{"compound": "Cu2CaGeSe4 (100) surface", "space_group": "#121", "system": "6.1 Å thin film", "method": "HSE12s", "E_vac − E_VBM [eV]": 5.63}